Calculated properties

DFT-PBEsol run on MnRh2Lu (Fm-3m, no. 225) finished: density = 11.51 g/cm³, mean distance to the nearest neighbour = 2.733 Å, lattice constant a = 6.311 Å, mean distance from the Lu site to its 8 nearest neighbours = 2.733 Å
PBE+D3(BJ) run on TaZrS4 (P-6m2, no. 187) finished: density = 5.518 g/cm³, mean distance to the nearest neighbour = 2.517 Å, lattice constant a = 3.411 Å, lattice constant c = 11.96 Å, mean distance from the Zr site to its 6 nearest neighbours = 2.539 Å
DFT-PBEsol run on SnOS (P4/nmm, no. 129) finished: density = 5.910 g/cm³, mean distance to the nearest neighbour = 2.383 Å, lattice constant a = 3.533 Å, lattice constant c = 7.506 Å, mean distance from the Sn site to its 4 nearest neighbours = 2.168 Å; vs measured: SnOS (phase not stated): density 5.31 g/cm³ (experimental, not X-ray)
DFT-PBE run on Ge5HfN8 (Pm, no. 6) finished: density = 5.706 g/cm³, mean distance to the nearest neighbour = 1.874 Å, lattice constant a = 8.205 Å, lattice constant b = 3.176 Å, lattice constant c = 8.258 Å, β of the conventional cell = 117.9 °
rev-vdW-DF2 run on B1 PbSe finished: density = 8.091 g/cm³, mean distance to the nearest neighbour = 3.085 Å, lattice constant a = 6.170 Å, shortest distance from Pb to another atom = 3.085 Å; vs measured: density 8.3 g/cm³, a = 6.12 Å (cF8)
DFT-PBEsol run on Ba3RhTaO7 (I4mm) finished: density = 7.581 g/cm³, mean distance to the nearest neighbour = 2.161 Å, lattice constant a = 4.057 Å, lattice constant c = 21.50 Å, mean distance from the Ta site to its 6 nearest neighbours = 2.009 Å
DFT-PBEsol run on HfTaVN3 (P3m1, no. 156) finished: density = 12.37 g/cm³, mean distance to the nearest neighbour = 2.144 Å, lattice constant a = 3.075 Å, lattice constant c = 7.413 Å, mean distance from the V site to its 6 nearest neighbours = 2.105 Å
DFT-PBEsol run on MoNi2Sn (Fm-3m, no. 225), biaxially strained by +0.5% in the (001) plane finished: density = 9.957 g/cm³, mean distance to the nearest neighbour = 2.620 Å, shortest distance from Ni to its first shell of neighbours = 2.620 Å, longest distance from Ni to its first shell of neighbours = 2.620 Å, strain normal to the (001) plane = -1.079 %